Simulation summary

DFT-PBEsol predicts that CaCuO2 [P4/mmm] (+3% biaxial strain in the (100) plane, other dimensions held) has a lowest zone-center optical phonon frequency (negative if imaginary) of -51.81 1/cm.

DFT-PBEsol predicts that AlOSc$_3$ [#221] (in the Sc$_3$GaO lattice) has an electron-phonon coupling constant λ of 0.319 and an electron mean free path (EMFP) at 300 K of 5.642 nm.

As measured, unstrained Fe3Al (Fm-3m) has an ordered moment of 1.46 μB (for Fe, Fe II site, average). DFT (LDA) gives Fe3Al [Fm-3m] (+2% biaxial strain in the (001) plane) (remark: doubtful: the run may have ended in a false, metastable or unconverged electronic or spin state) a largest on-site spin moment of 2.057 Bohr magnetons.

r²SCAN+D3(BJ) gives AsCl$_4$La$_4$P [#12] (remark: without LO-TO splitting) a highest-frequency Γ mode without LO–TO splitting of 277 1/cm.

SevenNet-0 (machine-learned potential) predicts that Lu2BiPO8 [C2] has a lowest zone-center optical phonon frequency (negative if imaginary) of 82.64 1/cm.

DFT-PBEsol predicts that Ga$_3$P$_2$Sb [#119] (+0.8% biaxial strain parallel to (001)) has an average volume per atom of 23 Å^3/atom.

r²SCAN+D3(BJ) predicts that MoS$_4$Sn [#38] has a mass per unit volume of 4.518 g/cm^3, a nearest-neighbor distance averaged over all atoms of 2.450 angstrom, an a-axis lattice constant of 3.382 angstrom, a unit-cell parameter b of 12.12 angstrom, a unit cell dimension c of 6.151 angstrom and a mean Sn-site bond distance (CN = 6) of 2.625 angstrom.

PET-MAD-S 1.6 (machine-learned potential) gives ZrTaAl4 [F-43m] a longitudinal sound velocity v$_l$ (polycrystalline) of 6.553 km s⁻¹, a shear sound speed (polycrystalline) of 4.081 km s⁻¹ and an elastic Debye temperature θ$_D$ of 527.3 K.

DFT-r2SCAN gives AlB$_2$O$_6$Sr [#148] a formation energy per atom of -2.8 eV per atom.

DFT-PBEsol predicts that HgKPRb [#186] has a formation energy per atom of -0.1 eV per atom.

LDA (VWN) gives D03 AlCu$_3$ an electronic density of states near the Fermi level (within about 0.2 eV) of 0.265 states/eV per atom and an average Fermi velocity of 11.84 10⁵ m/s.

r²SCAN+SOC predicts that barium fluorosilicate [#166] (+2% [0001] uniaxial strain) has a strain energy of 1.842 meV/atom and a uniaxial tensile stress (negative in compression) of 2.172 GPa.

DFT-PBEsol gives CHfNZr [#187] an incompressibility of 248 GPa.

DFT-r2SCAN predicts that AcZn2VN4 [I-42m] (+2% uniaxial strain along [001]) has a low-frequency dielectric constant of 22.

vdW-DF gives ClFGe [#62] a calculated direct band gap of 2.987 eV.

GFN1-xTB (tight binding) predicts that Cu$_8$Ni [#139] has an incompressibility of 74 GPa.

DFT (LDA) predicts that KRb2Sc3Te6 [Cm] has a formation energy per atom of -1.3 eV per atom.

LC-ωPBE predicts that F$_6$Li$_2$MoNa [#148] (+3% strain along the [0001] axis, no transverse cell relaxation) has a largest on-site spin moment of 2.046 Bohr magnetons, a strain energy of 3.579 meV/atom and a uniaxial tensile stress (negative in compression) of 3.030 GPa.

DFT-r2SCAN gives Ca$_2$Cu$_3$Pt [#166] a c-axis resistivity–mean free path product of 17.18 10⁻¹⁶ Ω m².

OFR2 gives AlB$_2$P$_3$ [#156] (+1.5% [0001] uniaxial strain) a calculated direct band gap of 1.537 eV.

DFT-HSE06 predicts that NbRuIrCo [Pmmm] (-0.8% biaxial strain in the (001) plane) has an average volume per atom of 13 Å^3/atom.

r²SCAN-L predicts that ordered LaGa$_{0.5}$Al$_{0.5}$ [#160] (remark: doubtful: it includes the strain energy of another functional's geometry) has a formation energy per atom of -0.4 eV per atom.

DD-r²SCANH gives ClHIn [#139] a calculated direct band gap of 4.571 eV.

DFT-HSE06 predicts that GaIn$_3$PSb$_3$ [#160] has an electronic density of states near the Fermi level (within about 0.2 eV) of 0.023 states/eV per atom.

TPSS gives Ca$_4$CdCuO$_6$ [#12] (remark: doubtful: it includes the strain energy of another functional's geometry) a formation energy per atom of -2.2 eV per atom.

MACE-MPA-0 (machine-learned potential) predicts that CsScO2 [P63/mmc] (remark: without LO-TO splitting) has a highest-frequency Γ mode without LO–TO splitting of 526 1/cm.

N12-SX gives As$_2$Ba$_3$Br$_3$PSr$_3$ [#8] (+2.4% biaxial strain parallel to (010)) a calculated energy band gap of 2.0 eV.

DFT-HSE06 gives CuNiP$_2$Sr$_2$ [#187] (remark: without LO-TO splitting) a highest-frequency Γ mode without LO–TO splitting of 288 1/cm.

DFT-r2SCAN predicts that Au$_2$NiSr [#160] has a mass per unit volume of 10.02 g/cm^3, a nearest-neighbor distance averaged over all atoms of 2.689 angstrom, an a-axis lattice constant of 4.458 angstrom, a unit cell dimension c of 15.60 angstrom and a mean Au-site bond distance (CN = 6) of 2.683 angstrom.

DFT-PBEsol gives AsIn$_6$P$_3$Sb$_2$ [#156] a formation energy per atom of -0.1 eV per atom.

DFT-PBEsol gives Al$_2$Ca$_2$Cd$_3$Ga$_2$Zn [#5] an average volume per atom of 21 Å^3/atom.

HSE06+BSE gives KO$_6$Rb$_3$SSe [#156] an E$_B$ of the lowest-lying direct exciton of 1.898 eV, an E$_{opt}$ (first bright exciton) of 4.074 eV and a refractive index at 589 nm including excitonic effects of 1.730.